Calculated properties

Crystal, Symmetry, Functional, Remark, ω_max(Γ) [1/cm]
Cu-Sn compound Cu3Sn, "P63/mmc, No. 194", PET-OMAD-S (machine-learned potential), without LO-TO splitting, 215